reactant complex (RC) of the protolysis TiCl4(g) + CH3CH2OH(g) → Ti(CH3CH2O)Cl3(g) + HCl(g), total electron spin 0 | ωB97X-D3(BJ) | entropy with respect to the infinitely separated reactants (298 K, 1 bar): -148.4 J/(mol K) | Hirshfeld charge of the first reactant fragment: -0.22 e
the product complex of the gas-phase ligand exchange ZrCl4 + In(CH3)3 → Zr(CH3)Cl3 + In(CH3)2Cl, singlet | ωB97X-D3(BJ) | entropy with respect to the infinitely separated reactants (298 K, 1 bar): -158.6 J/(mol K) | Cl–In distance for the extra bond between the two reactants: 2.59 Å | Cl-In Mayer bond order (extra bond between the reactants): 0.40 | Hirshfeld charge of the first reactant fragment: -0.16 e
gas-phase TiH3F···AlH3 adduct formed prior to ligand exchange to TiH4 and AlH2F, total electron spin 0 | ωB97X-D3(BJ) | entropy with respect to the infinitely separated reactants (298 K, 1 bar): -123.2 J/(mol K) | Ti–Al distance for the extra bond between the two reactants: 2.75 Å | Ti-Al Mayer bond order (extra bond between the reactants): 0.43 | H–Al distance for the extra bond between the two reactants: 1.71 Å | H-Al Mayer bond order (extra bond between the reactants): 0.47 | Hirshfeld charge of the first reactant fragment: -0.02 e
reactant complex of the gas-phase protolysis MoH2Cp2 + H2O2 → MoH(OOH)Cp2 + H2, total electron spin 0 | ωB97X-D3(BJ) | entropy with respect to the infinitely separated reactants (298 K, 1 bar): -136.1 J/(mol K) | Hirshfeld charge of the first reactant fragment: 0.08 e
the reactant complex of the gas-phase abstraction WH2Cp2 + Br → WHCp2 + HBr, doublet | ωB97X-D3(BJ) | entropy with respect to the infinitely separated reactants (298 K, 1 bar): -112.3 J/(mol K) | W–Br distance for the extra bond between the two reactants: 3.17 Å | W-Br Mayer bond order (extra bond between the reactants): 0.56 | Hirshfeld charge of the first reactant fragment: 0.47 e | total spin population on the atoms of the first reactant: 0.74
gas-phase Al(CH3)2Cl···TiCl4 adduct formed prior to ligand exchange to Al(CH3)Cl2 and Ti(CH3)Cl3, total electron spin 0 | ωB97X-D3(BJ) | entropy with respect to the infinitely separated reactants (298 K, 1 bar): -163.4 J/(mol K) | Cl–Ti distance for the extra bond between the two reactants: 2.49 Å | Cl-Ti Mayer bond order (extra bond between the reactants): 0.61 | Hirshfeld charge of the first reactant fragment: -0.01 e